## MoTe2, 2D sheet, uniaxial ε = +4.8% along the shortest lattice translation
PBE0@PBE results
calculated smallest direct gap: 2.212 eV